First-principles data

Si0.5Ge0.5(100)-(2×1), with one H on each dimer atom, recoil ejection of SiH from the surface, kick along the outward normal to the group SiH as a whole, which has 3 Si-Ge bonds to the surface and whose Si lies 1.47 Å below the highest atom, 1.22 nm² cell at 0 K, one trajectory after a recoil of 8.318 eV by r2SCAN molecular dynamics -> SiH kinetic energy perpendicular to the surface at 7.36 fs 7.31 eV, SiH kinetic energy perpendicular to the surface at 15.29 fs 5.21 eV, SiH kinetic energy perpendicular to the surface at 24.3 fs 3.32 eV, SiH kinetic energy perpendicular to the surface at 35.74 fs 2.27 eV, SiH kinetic energy perpendicular to the surface at 50.16 fs 1.59 eV, SiH kinetic energy perpendicular to the surface at 68.51 fs 1.15 eV
polar orthorhombic (Pca21) HfO2 with Gd on 6.25% of the cation sites, Si on 3.12% of the cation sites and compensating vacancies on 1.56% of the O sites, stress-free, one quasi-random Hf29Gd2SiO63 cell, single domain, axis 1 the long one and 3 along the polarization as counted from fluorite by LDA (remark: not checked against measurements) -> elastic stiffness C44 73 GPa, elastic stiffness C55 73 GPa, elastic stiffness C66 118 GPa
amorphous InGaZnO4 generated with a cooling rate of 270 K/ps, In atom (with a share of the trapped electrons; neighbours O at 2.04, 2.05, 2.23, 2.35 and 2.49 Å; nearest metal Ga at 3.00 Å; 2.1 Å from the defect) at an O vacancy (charge 0; the missing O was bonded to 2 In and 2 Zn; nearest metals Zn at 1.7 Å, In at 1.9 Å, In at 2.1 Å, Zn at 2.6 Å and Zn at 3.2 Å) by HSE06 ΔSCF on r2SCAN geometries (remark: not checked against measurements; a learned potential made the glass) -> In 3d core-level binding energy shift relative to the In average in the defect-free film 0.10 eV
α-cristobalite SiO2(101) surface with 4.9 single silanol groups per nm², F atom (bonded to Ta; F-Ta 1.87 Å; one of 4 alike) of intact adsorbed TaF5, 0.61 nm⁻² coverage by r2SCAN+rVV10 -> height z (z = 0 at the top heavy atom of the adsorbate-free surface) 1.9 angstrom
gas-phase reaction LaCp2(NEt2) → LaCp2 + NEt2 by a collision-limit estimate on ωB97M(2)//PBE0-D3(BJ) (remark: not checked against measurements) -> upper bound on log10(k∞/s⁻¹) at 200 °C -18.8, upper bound on log10(k∞/s⁻¹) at 300 °C -12.2, upper bound on log10(k∞/s⁻¹) at 400 °C -7.5
polar orthorhombic Hf0.5Zr0.5O2 (space group 29) with a cation-site Ti fraction of 6.25%, (001) film, -3% biaxial strain, Hf15Zr15Ti2O64 SQS cell, homogeneous polarization switching via the tetragonal phase by PBEsol (remark: not checked against measurements) -> ferroelectric switching barrier 68.7 meV per formula unit, energy of the switched state referenced to the as-built state, dopants staying on the same sites 2.5 meV per formula unit, half the switched polarization along c 65.4 μC/cm²
bare monoclinic HfO2(001), ordered monolayer of the sulfonic acid C18H38O3S (R-SO3H → RSO3* + H*, R = octadecyl, H* on a surface anion), 3.79 molecules per nm², 1 per cell by optB88-vdW on rev-vdW-DF2 geometries (remark: not checked against measurements) -> per-molecule reaction energy ΔEr (from the uncoated surface and gaseous reactant, ΔEr < 0 favorable) -5.09 eV
gaseous SnMe3(OtBu) by PBE0-D3(BJ) -> μ 1.64 D, HOMO level -6.96 eV, calculated frontier orbital energy gap 6.54 eV, ZPE 612.5 kJ/mol, S° at T = 298 K 516 J/(mol K), harmonic frequency of the strongest IR band 780 1/cm
zinc-blende aluminum arsenide, Fe interstitial defect (Fe_i), atoms exchanged with reservoirs of the pure elements by HSE06 (remark: a lower state may be missing; a hybrid suits this metal reservoir poorly; not checked against measurements) -> defect formation energy at mid-gap 1.52 eV, ground-state defect charge for EF − EV = Eg/2 1 e, defect formation energy ΔHD,q (q = +2, EF = EV) 0.12 eV, defect formation energy ΔHD,q (q = +1, EF = EV) 0.48 eV, defect formation energy ΔHD,q (q = 0, EF = EV) 2.24 eV
Cu(111) (clean surface), reaction [C4H10N]* + HfCl4 → Cl* + [C4H10N]HfCl3 at a full inhibitor layer of butylamine (bound by BuNH2 → C4H10N* + ½ H2; 6.1 per nm²), less one molecule per cell,, 1.48 nm² surface unit cell, gas-phase pressure of 10 Pa by transition-state theory on r2SCAN+rVV10 (remark: not checked against measurements; from a constrained structure, not a true saddle; the top may be a constrained point on the way into the layer; with estimated vibrations) -> log10 of the site-normalized net reaction rate in s⁻¹ at 150 °C, with competing channels neglected -1.8, log10 of the site-normalized net reaction rate in s⁻¹ at 250 °C, with competing channels neglected -1.4, log10 of the site-normalized net reaction rate in s⁻¹ at 350 °C, with competing channels neglected -1.2
(Mg + Ta)-doped rutile TiO2 (8-f.u. cell, Ti sites substituted with 1 Mg and 2 Ta), lowest-energy configuration found, relaxed at zero stress, space group Imm2, ideal rutile axes a ≤ b, single domain, clamped, 0 K by r2SCAN+rVV10 with PBEsol's Born charges and ε∞ (remark: this method missed its lab check; functionals disagree on how polar it is; the cell is polar, so this may be a frozen ferroelectric's response; undoped rutile TiO2 comes out much too soft) -> orientationally averaged static dielectric constant 135, total (electronic + ionic) dielectric constant along a 129, static relative permittivity along the b axis 129, total (ionic + electronic) dielectric constant in the c direction 148
CH2NH on the Al-terminated (100) surface of RuAl by r2SCAN+rVV10//rev-vdW-DF2 (remark: the same calculation in rev-vdW-DF2 missed its lab check) -> adsorption energy ΔE_ads (exothermic negative) -1.69 eV, E_form (ref. CH4(g), NH3(g), H2(g)) 0.99 eV
YCu4Al8 (I4/mmm), DFT-r2SCAN optimised crystal structure by LAK + Boltzmann transport with a constant relaxation time (remark: the same calculation in r2SCAN missed its lab check on Hall coefficients for a constant mean free path; a component's sign depends on the scattering that is assumed) -> ordinary Hall coefficient R0 at 295 K in a weak field parallel to a (negative for electron-like carriers) 4.76 ×10⁻¹⁰ m³/C, ordinary Hall coefficient R0 in the low-field limit (T = 295 K, H ∥ c, negative for electrons) 1.36 ×10⁻¹⁰ m³/C, ordinary ⟨RH⟩ (295 K, B → 0, orientation average) 3.63 ×10⁻¹⁰ m³/C
molybdenum (Im-3m), freestanding 1.1-nm-thick (100)-oriented thin film, 7 atomic planes, ordered array of 10.1 H adatoms per nm² on the upper surface by r²SCAN -> DOS at EF per conductor atom 0.823 states/(eV atom)
β-phase Si3N4(0001) covered by 6.0 OH and 6.0 NH per nm², reaction O-H* + SiMe3(NMe2) → O-SiMe3* + HNMe2 (SiMe3(NMe2) = (dimethylamino)trimethylsilane), 1.50 nm² periodic slab model by optB88-vdW//r2SCAN+rVV10 (remark: r2SCAN+rVV10 missed its lab check on barriers; a higher saddle may lie on the way; the saddle covers only part of the step; the slab has a lower form) -> activation barrier relative to the adsorbed state 0.63 eV, TS energy relative to separated reactants -0.47 eV
beta-gallium oxide (C2/m), complex formed by a Si substitutional on Ga and the O self-interstitial (Si_Ga–O_i), charge 0, spin 1/2, on the Ga site with 4 O at a mean 1.84 Å, about C1 symmetry, nucleus: Ga with 6 O at 1.93 to 2.10 Å, 2.49 Å from the atom with the most spin by DD-PBE0 on HSE06 geometries (remark: this charge is never the stable one) -> CQ(⁶⁹Ga) 21.1 MHz, spin-up minus spin-down electron count in the atom's Voronoi cell -0.007 electrons
aqueous oxidation of the Si-C bond of Si(OH)3-CH3 (a cluster model of a low-k organosilicate) by peracetic acid, 3 extra explicit H2O, [etchant] = 1 M, multistep oxidation pathway by ωB97M-V/C-PCM//B3LYP-D4 (remark: this method missed its lab check; probably too high, as this functional overestimates saddles with a long O-O bond) -> Δ‡G at 25 °C (greatest increase from the reactants or any preceding local minimum) 171.7 kJ/mol, base-10 logarithm of the per-bond Eyring rate in s⁻¹ at 25 °C and an etchant concentration of 1 mol L⁻¹ -17.3
near-interface dangling-bond defect on a Si atom bonded to three O atoms, in SiO2 on the polar (0001)/(000-1) surfaces of 4H-SiC, 4.6 Å into the amorphous SiO2 from interface 1, the Si face, (0001), of 4H-SiC against SiO2, total charge 0, reaction: Si-H + HCl → Si-Cl + H2 by HISS + transition-state theory with a kT/h prefactor (remark: one path at one site in one model; an end point may not be fully relaxed; not checked against measurements) -> log10 of the ZPE-corrected forward rate constant in s⁻¹ at 125 °C -9.2, log10 of the ZPE-corrected forward rate constant in s⁻¹ at 400 °C 0.1
wurtzite Al0.67Sc0.33N co-doped with Mg (8.33% of cation sites) and Si (8.33% of cation sites), 0 GPa, Al24Sc16Si4Mg4N48 quasirandom supercell, single configuration by r²SCAN (remark: the same calculation in HSE06 missed its lab check) -> calculated Eg (counting any defect levels) 3.0 eV
gaseous RuCpMe, name: (cyclopentadienyl)(methyl)ruthenium by ωB97X-D3(BJ) -> shortest centre–ligand Ru–C bond distance 2.049 angstrom, maximum centre-to-ligand Ru–C distance 2.223 angstrom, C–Ru–Cp bond angle 140 deg
the reaction N(CH3)3* → CH3N(CH2)CH3* + H* on Ru(0001) by harmonic transition-state theory on optB88-vdW//rev-vdW-DF2 (remark: the same calculation in rev-vdW-DF2 missed its lab check on barriers) -> log10(k1/s⁻¹), forward step, T = 200 °C 6.2, log10(k1/s⁻¹), forward step, T = 300 °C 7.4, log10(k1/s⁻¹), forward step, T = 400 °C 8.2, common logarithm of the rate constant of the back reaction in s⁻¹ per site, at 300 °C and unit coverages 4.4, log10 of the fraction of gas-phase collisions with the surface that lead to reaction at 300 °C 0.0
bare MgO(100) surface, Zn atom (bonded to 2 C, and to O of the surface) of intact adsorbed ZnEt2, 0.71 nm⁻² coverage by r2SCAN on r2SCAN+rVV10 geometries -> ground-state Bader charge of Zn 0.80 e, atoms-in-molecules (AIM) charge on Zn with the core vacancy present and its charge counted 1.33 e, gain in QTAIM electron population of the adsorbate due to the core hole (exaggerates the charge transfer) 0.16
adatom of Se on the Se face on free-standing monolayer WSSe (Janus 2H) by HSE06 (remark: such sites, shapes and spins missed their lab check) -> N_↑ − N_↓ (q = 0) 0.0 μB, N_↑ − N_↓ (q = -1) 1 μB
Se-site C in free-standing 1T-ZrSe2 single layer by r2SCAN+rVV10 + SOC (remark: depends on the cell's size; a carrier spreads over the cell; such values missed their lab check) -> (0/+2) level relative to the valence band maximum -0.35 eV, (0/+2) level's depth below the conduction band minimum 1.04 eV, position of the +2/0 defect transition level relative to E_vac -6.19 eV, (−2/0) level relative to the valence band maximum 0.27 eV, (−2/0) level's depth below the conduction band minimum 0.42 eV, position of the 0/-2 defect transition level relative to E_vac -5.56 eV